DFT results

crystal & symmetry & functional & remark & energy relative to the composition-weighted average of PbCdSn$_{2}$Se$_{4}$ and PbCdSn$_{2}$Te$_{4}$ in their Pmmm forms [meV/atom] \\
\hline
PbCdSn2Te3Se & Pmmm & PET-MAD-S 1.6 (machine-learned potential) & doubtful: the cell and its end members may not have kept one structure & 11.12 \\